First-principles data

Mg<sub>2</sub>ZnIn<sub>2</sub>Se<sub>6</sub> in P1 by DFT-HSE06 (remark: doubtful: it includes the strain energy of another functional's geometry) → energy of mixing from Zn3In2Se6 and Mg3In2Se6 in the R3 structure 1.642 meV/atom